At the HSE06 hybrid DFT level, Sc₂Rh₄TlAl (space group P4/mmm) shows a D(E) averaged from about 0.2 eV below to about 0.2 eV above E_F of 0.130 states/eV per atom.
According to HSE06 hybrid DFT, CsY₂TlTe₄ (space group P6̄m2) (-1.2% (0001) biaxial strain) has a mean atomic volume of 36.5 Å³ per atom.
According to DFT (PBEsol), Rb₂CaMgBi₂ (space group P4̄m2) has a c13 of 11.83 GPa, a c33 of 29.05 GPa, a c44 of 7.03 GPa, a ν_VRH of 0.267, a longitudinal sound speed in the polycrystalline material of 2.637 km/s and a v_t (polycrystal) of 1.486 km/s.
According to r2SCAN+D3(BJ), HfTaS₂Se₂ (space group C2/m) (-2.25% (100) biaxial strain) has a unit-cell edge length a of 13.62 Å, a lattice parameter b of 3.451 Å, a cell length c of 6.010 Å, a volumetric mass density of 7.514 g/cm3, a ⟨d_NN⟩ of 2.514 Å and a distance from sulfur to the closest atom in its first coordination shell of 2.469 Å.